Computed values

## LaPtAl4Ge2 (lanthanum platinum aluminum germanide) (space group R-3m)
SevenNet-l3i5 (machine-learned potential) results
Hill shear modulus: 26.55 GPa
isotropic Young's modulus in the Voigt–Reuss–Hill (VRH) scheme: 72.49 GPa
C11: 129.1 GPa
C12: 73.49 GPa
C13: 69.19 GPa
C33: 126.1 GPa

## Li3SbSe2Te2 (space group Cmm2)
MACE-MPA-0 (machine-learned potential) results
Hill shear modulus: 3.73 GPa
isotropic Young's modulus in the Voigt–Reuss–Hill (VRH) scheme: 9.58 GPa
Poisson's ratio (Hill): 0.284
longitudinal wave velocity of the polycrystalline aggregate: 1.969 km s⁻¹
polycrystalline shear wave velocity: 1.082 km s⁻¹
θD from the mean sound velocity: 108.6 K